Simulation summary

## Cd3Hg2SeTe4 (space group R3m)
SevenNet-0 (machine-learned potential) results
formation energy: -0.38 eV per atom

## Cu2CaSiAs (space group I4mm)
PET-OMat-S (machine-learned potential) results
shear modulus (Hill average): 46.27 GPa
Young's modulus (Hill average): 117.2 GPa
elastic constant C11: 150.0 GPa
elastic constant C12: 35.50 GPa
elastic constant C13: 56.37 GPa
elastic constant C33: 160.4 GPa

## CuPS (space group Pmn21)
r2SCAN results
remark: without LO-TO splitting
highest zone-center phonon: 506 cm⁻¹

## SnAgZr (space group P63mc)
PBEsol results
formation energy: -0.36 eV per atom

## CuLuSe2 (space group R-3m)
PET-MAD-S 1.6 (machine-learned potential) results
lowest optical phonon at the zone centre (negative if imaginary): 46.97 cm⁻¹

## VCl2 (space group C2/m), applied [010]–[001] shear of +1.5%
PBEsol+DMFT results
largest lasting moment of a d shell in the paramagnet: 2.964 μB
largest instantaneous moment of a d shell: 3.044 μB

## ordered Hf1.5Ti0.5Pd (space group P4mm)
mBEEF results
formation energy: -0.56 eV per atom

## Ti2Zr2GeSi (space group P4mm)
HSE06 results
volume: 18.0 Å³ per atom